r2SCAN run on Zr20Hf5C25N (I4, No. 79), no spin finished: crystal density = 7.65 g cm⁻³, E_coh = 7.66 eV/atom, D(EF) = 0.161 per eV per atom
r2SCAN run on GaCoDy (Pnma, No. 62) finished: compression modulus = 82 GPa
HSE06 run on Sn16In31AuS16 (P1, No. 1) finished: calculated band gap Eg = 0.38 eV
r2SCAN+rVV10 run on Y4As3 (R-3m, No. 166) finished: compression modulus = 65 GPa
r2SCAN run on HfCdTlF7 (Cmcm, No. 63) finished: total magnetic moment per atom = 0.00 μ_B/atom
r2SCAN run on SnZnRb2S4 (I-4, No. 82) finished: formation energy from the elements = -1.06 eV/atom
r2SCAN run on Ir3Mo (Pm-3m, No. 221), (221) face finished: γ_surf = 2.87 J/m²
r2SCAN run on MnPd2 (Pnma), (013) surface finished: ΔE_H* (r2SCAN) = -0.57 eV, ΔE_S* (r2SCAN) = -1.568 eV, E_ads(H) − E_ads(S) (r2SCAN) = 0.99 eV
r2SCAN+rVV10 run on Ba3P2 (I-42d, No. 122) finished: compression modulus = 31 GPa
r2SCAN run on NbSi (Cmcm, No. 63), (010) face finished: workfunction = 4.56 eV
r2SCAN run on delta-Al3Ni2 finished: vF (rms) = 7.95 10⁵ m/s, plasma frequency along the a axis = 5.75 eV, plasma frequency along the b axis = 5.75 eV, unscreened plasma frequency along c = 4.46 eV
r2SCAN run on In2Au4La (I4/mmm, No. 139), neutral V_{In} center, In-rich finished: E_f = 0.32 eV
r2SCAN+rVV10 run on Ba3Mg2Bi4 (C2/m) finished: crystal density = 6.48 g cm⁻³, E_compound − E_competing phases = 3 meV atom⁻¹, E_coh = 3.19 eV/atom, D(EF) = 0.13 per eV per atom
r2SCAN, against HSE06's band edges run on Al14Sr12O33 (I-4, No. 82), Mn_{Al} center finished: depth of the donor charge transition level from the CBM = 1.94 eV, acceptor level position above Ev = 2.50 eV, depth ΔE of the deepest defect level from the closer of Ec and Ev = 0.89 eV, defect emission peak energy = 0.44 eV, classical capture barrier = 0.03 eV
r2SCAN run on Ca2HgZnS4 (I-42m) finished: ε_STH − ε_VBM = 1.06 eV, hole self-trapping energy = 0.21 eV
the study of a defect (r2SCAN, against HSE06's band edges) run on MoBi2O6 (Aea2, No. 41), Se_{i} center finished: E_form (mid-gap Fermi level, growth conditions favoring the defect) = 2.49 eV, energy to form the interstitial from its elemental reservoir at a mid-gap Fermi level = 2.49 eV
r2SCANh run on Be16Si15CAs32 (I-4, No. 82) finished: calculated band gap including spin-orbit coupling = 1.57 eV, crystal density = 4.17 g cm⁻³, E_compound − E_competing phases = 46 meV atom⁻¹
r2SCAN+rVV10, averaged at 300 K run on calcite-type InBO3 (R-3c, No. 167) finished: direction-averaged hole mass = 1.73 mₑ
r2SCAN run on Rh (Fm-3m, No. 225), (111) face finished: ΔE_H* (r2SCAN) = -0.60 eV, ΔE_S* (r2SCAN) = -2.39 eV, E_ads(H) − E_ads(S) (r2SCAN) = 1.79 eV
r2SCAN run on Ti4AgGaC2 (P63/mmc) finished: formation energy from the elements = -0.69 eV/atom
r2SCAN+rVV10 run on InTi3B (Pm-3m, No. 221) finished: crystal density = 5.59 g cm⁻³, E_compound − E_competing phases = 24 meV atom⁻¹, E_coh = 5.22 eV/atom, D(EF) = 0.29 per eV per atom
r2SCAN run on CdSnBi2 (I-42d) finished: average volume per atom = 38.3 A^3/atom
r2SCAN run on chalcopyrite AgGaSe2 (I-42d), (101) surface finished: γ_surf = 0.36 J/m²
phonons alone in r2SCAN, at 300 K run on Ti4AlN3 (P63/mmc, No. 194) finished: electron MFP at 300 K from r²SCAN = 12.7 nm